1. Cu3VO6 [Cmc21]: r2SCAN+U calculated band gap 1.04 eV
2. ordered CaTe0.2S0.8 [I4/mmm]: r²SCAN calculated band gap 2.17 eV